{"formula": "W2BC2", "sg": "Imm2", "xc": "N12", "density of states within about 0.4 eV of the Fermi level [states/eV per atom]": 0.426}
{"formula": "HfWNbC3", "sg": "P3m1", "xc": "PBEsol", "density of states within about 0.4 eV of the Fermi level [states/eV per atom]": 0.344}